First-principles data

We ran RPBE//rev-vdW-DF2 on HMe-amd adsorbed on Al-terminated NiAl(100) (HMe-amd: N,N'-dimethylacetamidine) (remark: the same calculation in rev-vdW-DF2 missed its lab check on binding energies) and found that its adsorption free energy in the harmonic approximation at 200 °C and 10 Pa is -0.14 eV, its adsorption free energy in the harmonic approximation at 300 °C and 10 Pa is 0.19 eV and its adsorption free energy in the harmonic approximation at 400 °C and 10 Pa is 0.51 eV.